Simulation summary

DD-RSH-CAM gives orthorhombic MgCdZn4Se2Te4 (C222) (+2.4% [100]/[010] shear strain) a calculated smallest direct gap of 2.380 eV. HSE06 predicts that tetragonal Sr3La2O6 (I4/mmm) has a calculated smallest direct gap of 3.247 eV. HSE06 gives trigonal SrCa2Se3 (P-3m1) a calculated smallest direct gap of 3.886 eV. M11 predicts that monoclinic InBiO4 (P2/c) (biaxial ε_∥ = -1.5%, (001) plane) has a calculated smallest direct gap of 6.444 eV. HSE06 gives titanium dioxide-B (+0.5% [010] uniaxial strain) a calculated smallest direct gap of 4.568 eV. When unstrained TiO2 (anatase, I41/amd) is measured, the smallest direct gap is 3.5 eV. r2SCAN0 gives MgZnC4N4S4 (I-4) a calculated smallest direct gap of 6.504 eV. HSE03 gives trigonal SrSn2Se3 (P-3m1) a calculated smallest direct gap of 0.644 eV. DD-PBE0 predicts that MgSrZn2O4 (I-42m) has a calculated smallest direct gap of 3.804 eV.